We ran r2SCAN on CsRb3Ni2O4 in Amm2 and found that its largest normal-mode wavenumber at the simulation cell's Brillouin-zone center is 848.7 cm-1, its maximum site-projected spin moment is 1.317 μB and its mixing energy relative to Cs2NiO2 and Rb2NiO2 in the I4/mmm structure is 7.932 meV atom⁻¹.
When YScAu2Ge2 in P3m1 (biaxial ε∥ = +0.8%, (0001) plane) is calculated with r2SCAN (remark: without LO-TO splitting), the highest phonon wavenumber at q = 0 (without LO–TO splitting) is 232 cm-1.
When stannite Cu2ZnSiTe4 is calculated with HSE06, the volume is 26.9 Å^3/atom.
We ran r2SCAN on SbP3 in R3 (remark: doubtful) and found that its relative permittivity εr (electronic contribution, averaged over directions) is 17.54 and its mean long-wavelength refractive index is 4.188.
We ran LDA on Ba2Bi2O2TeS2 in C2/m and found that its CBM effective mass is 0.34 m0.
We ran PBEsol on BaCa2F6 in Immm (in the BaPb2F6 lattice) (remark: without LO-TO splitting) and found that its highest phonon wavenumber at q = 0 (without LO–TO splitting) is 294 cm-1.
When Sr3Hf3Sb2P4 in P-1 (in the Ba3Hf3Sb2P4 lattice) is calculated with HSE06, the DOS within ~0.4 eV of EF is 0.104 states/eV per atom.
We ran PBEsol on InAl4As3P2 in Imm2 (remark: doubtful) and found that its static relative permittivity is 12.1.
We ran AM05 on Ba2Au in Cmce (remark: doubtful: it relaxed to a cell whose proportions differ from the given one's by over 8%) and found that its volume is 44.0 Å^3/atom.
We ran HSE06 on MnCo2Ga3 in P4/mmm (-2.4% biaxial strain in the (110) plane) and found that its computed energy band gap is 0.00 eV.
We ran PBEsol on Ag4Au2TaNbSe3S5 in Pm and found that its compression modulus is 31 GPa.
When Rb2MnI5Br in I4mm is calculated with SevenNet-l3i5 (machine-learned potential) (remark: without LO-TO splitting), the highest phonon wavenumber at q = 0 (without LO–TO splitting) is 223 cm-1.